Calculated properties

Calculations on the aqueous cleavage of the Si-Si bond of SiH2-SiH2 in the ring SiH2(SiH2)3 (a cluster model of amorphous silicon) by water (3 further explicit waters, in pure water, direct path with no adduct) with ωB97M-V/C-PCM//B3LYP-D4 (remark: this method missed its lab check) yield a Gibbs free energy of activation ΔG‡ at 25 °C for the greatest climb from the reactants or any previously reached minimum of 99.8 kJ/mol and a per-bond log10 TST rate (rate in s⁻¹) in water alone at T = 25 °C of -4.7. With HSE06 ΔSCF on r2SCAN geometries, we obtain for an O atom (of a hydroxyl; neighbours Ga at 1.94 Å (which has 5 O), Zn at 2.25 Å (5 O), In at 2.39 Å (5 O); H at 0.969 Å; 0.97 Å from the defect) at an O vacancy holding two H (charge +2; as one H on metal and a hydroxyl; the missing O was bonded to 3 In and 1 Zn; nearest metals In at 2.0 Å, In at 2.3 Å, In at 2.4 Å, Zn at 2.4 Å and Zn at 3.0 Å) in InGaZnO4 in the amorphous phase (remark: a learned potential made the glass; without the cell's charged background, about 0.2 eV higher per unit of positive charge) an EB(O 1s) − ⟨EB(O 1s, defect-free film)⟩ of 1.91 eV.